## wurtzite GaN (P63mc), As on N's site next to interstitial N, net spin 0 μB at charge +3 and 1 μB at charge +2
DFT-r2SCAN results
remark: it has rearranged away from the named sites; one charge is never the lowest (negative U); this method missed its lab check
(3+/2+) defect level above the top of the valence band: 0.87 eV
(3+/2+) defect level below the bottom of the conduction band: 1.49 eV

## TaI5 adsorbed on Si-terminated TaSi2(10-12) precovered with 6.5 CH3 per nm², 1.53 nm² cell
rev-vdW-DF2 results
remark: this method missed its lab check on clean surfaces; the surface itself rearranges; an adsorbed state may be short-lived
adsorption energy (negative values indicate binding): -0.92 eV